First-principles data

Within RPBE, the Σ27 (552)[1-10] symmetric tilt grain boundary in bcc Ta (remark: not checked against measurements; may depend on the cell's size) is found to have a work of separation of the interface of 3.71 J/m^2. Within RPBE, the (110) twin boundary in B20 CoSi (remark: not checked against measurements; a lower structure may exist; the cut leaves faces that lie above the crystal's plain ones) is found to have a work of separation of the interface of 3.19 J/m^2. the Cu/N/Cu sandwich with fcc (111) leads and an N coverage of 12 atoms/nm² (bottom-up stacking order, aligned close-packed rows, the two electrodes twinned with respect to each other) was studied in RPBE (remark: the same calculation in r2SCAN missed its lab check; an idealized interface; the parted faces rebuild; a lower structure may exist), where its minimum work of separation equals 1.11 J/m^2. Within DFT (PBEsol), the Σ9 (114)[1-10] symmetric tilt grain boundary in CsCl-type NiAl (remark: not checked against measurements) is found to have a work of separation of the interface of 3.87 J/m^2. Within RPBE, the (11-25) twin interface in TaN (WC type) (remark: not checked against measurements) is found to have a work of separation of the interface of 3.10 J/m^2. the Σ3 (331)/(5 5 11)[1-10] asymmetric tilt grain boundary in fcc Al was studied in r2SCAN meta-GGA (remark: not checked against measurements), where its work of separation of the interface equals 1.93 J/m^2. the Σ11 (441)/(-2-25)[1-10] asymmetric tilt grain boundary in fcc Ir was studied in r2SCAN meta-GGA (remark: not checked against measurements), where its work of separation of the interface equals 4.66 J/m^2. an asymmetric Σ3 (55-1)//(117) tilt boundary about [1-10] in BCC W was studied in RPBE (remark: not checked against measurements), where its work of separation of the interface equals 5.14 J/m^2. Within RPBE, the (331) twin in C54 TiSi2 (lattice parameters labelled so that a < b < c) (remark: not checked against measurements) is found to have a work of separation of the interface of 2.59 J/m^2. the Σ53 (720)[001] symmetric tilt grain boundary in diamond-cubic Si was studied in HSE06 hybrid DFT (remark: not checked against measurements), where its work of separation of the interface equals 2.65 J/m^2. the Σ3 (55-7)/(-1-13)[1-10] asymmetric tilt grain boundary in fcc Rh was studied in RPBE (remark: not checked against measurements), where its work of separation of the interface equals 3.08 J/m^2. Within DFT (PBEsol), the Σ33 [1-10](441) symmetric tilt boundary in IrAl (CsCl structure) (remark: not checked against measurements) is found to have a work of separation of the interface of 3.25 J/m^2. the Mo-terminated A15 Mo3Al(001) / 8.2 O atoms per nm² / AlMo2-terminated A15 Mo3Al(001) junction (stacking from bottom to top, close-packed rows parallel) was studied in r2SCAN meta-GGA (remark: this method missed its lab check; an idealized interface; it has moments that may be an artifact; a lower structure may exist), where its minimum work of separation equals 2.90 J/m^2. Within r2SCAN meta-GGA, the Σ43 (335)[1-10] symmetric tilt grain boundary in rock-salt MgO (remark: not checked against measurements) is found to have a work of separation of the interface of 2.66 J/m^2. the (31-41) twin interface in Ru (hcp) was studied in RPBE (remark: not checked against measurements), where its work of separation of the interface equals 4.14 J/m^2. Within RPBE, the (21-33) twin boundary in hcp Hf (remark: not checked against measurements; may depend on the cell's size) is found to have a work of separation of the interface of 2.81 J/m^2. Within r2SCAN meta-GGA, the bcc Mo(110) / 7.5 Cl atoms per nm² / CsCl-type NiAl(110) junction (listed from the bottom up, matched at 9:6 surface cells, strained by up to 2.5%, each crystal's close-packed rows turned from the last one's by 16°) (remark: this method missed its lab check; an idealized interface) is found to have a minimum work of separation of 0.26 J/m^2. the β-Sn symmetric tilt GB (rotation axis [010], GB plane (701)) was studied in DFT (PBEsol) (remark: not checked against measurements; may depend on the cell's size; the boundary is a wide layer), where its work of separation of the interface equals 0.80 J/m^2. Within r2SCAN meta-GGA, the Σ15 (5-12)[11-2] symmetric tilt grain boundary in rock-salt TiN (remark: not checked against measurements) is found to have a work of separation of the interface of 2.24 J/m^2. hcp Os (11-22)[1-100] symmetric tilt grain boundary was studied in DFT (PBEsol) (remark: not checked against measurements), where its work of separation of the interface equals 7.60 J/m^2. the Σ19 (331)[1-10] symmetric tilt grain boundary in rock-salt TaC was studied in DFT (PBEsol) (remark: not checked against measurements), where its work of separation of the interface equals 5.14 J/m^2. the (32-51) twin boundary of WC (WC structure) was studied in r2SCAN meta-GGA (remark: not checked against measurements; a lower structure may exist; may not be converged), where its work of separation of the interface equals 4.31 J/m^2. CSL Σ3 asymmetric tilt grain boundary (441)/(225), common axis [1-10], in fcc gold was studied in DFT (PBEsol) (remark: not checked against measurements), where its work of separation of the interface equals 2.14 J/m^2. the Σ21 (4-21)[11-2] symmetric tilt grain boundary in diamond-cubic C was studied in HSE06 hybrid DFT (remark: not checked against measurements), where its work of separation of the interface equals 6.42 J/m^2.